{"compound": "hydroxylated α-cristobalite SiO2(101) (single silanols, 4.9 OH/nm²)", "system": "band of the O-H stretch of OH bonded to Zr (one mode per cell) at the reacting site after the step Zr-O-H* + HfCl4 → Zr-O-HfCl3* + HCl (earlier: ZrCl4 binds at O-H and loses Cl as HCl, then H2O replaces the grafted group's Cl with OH, releasing HCl (three times)), supercell cross-section 1.6 nm²", "method": "r²SCAN+rVV10", "remark": "the product may have lower forms", "average bond length for the stretching mode [angstrom]": 0.959, "bond-parallel Cartesian force constant k∥ between the two bonded atoms [eV/Å²]": 50.8}
{"compound": "β-Si3N4(0001) covered with NH2 (6.0 nm⁻²) and NH (6.0 nm⁻²)", "system": "band of the Ru-C stretch of CH bonded to two C and Ru (mixed with the Ru-C stretch of C bonded to three C and Ru; one mode per cell) at the reacting site after the step N-H* + Ru(EtCp)(dmpd) → N-Ru(EtCp)* + Hdmpd (dmpd = 2,4-dimethylpentadienyl), supercell cross-section 1.5 nm²", "method": "rev-vdW-DF2", "remark": "the product may have lower forms", "average bond length for the stretching mode [angstrom]": 2.103}